Computed values

Calculations on an isolated slab with 6 metal-atom layers built from bulk ferroelectric Pca21 HfO2 in the (010) orientation (polar axis ∥ c, double-sided H2O adsorption at 3 per 26 Å² per face) with PBEsol on r²SCAN+rVV10 geometries (remark: not checked against measurements) yield a relative energy (references: bulk monoclinic P21/c and free H2O, 0 K) of -101.2 meV per cation and a ΔE_bulk of the parent phase relative to the m-phase (P21/c) of 60.0 meV per cation.

With r²SCAN on r²SCAN+rVV10 geometries, we obtain for a free-standing (101) film of 5 cation layers cut from tetragonal (P42/nmc) ZrO2 (indexed on a 3.6 × 3.6 × 5.2 Å cell, with 5 H2O taken up on each face per 45 Å² cell) (remark: not checked against measurements) a relative energy (references: bulk monoclinic P21/c and free H2O, 0 K) of -76.8 meV per cation and a ΔE_bulk of the parent phase relative to the m-phase (P21/c) of 79.8 meV per cation.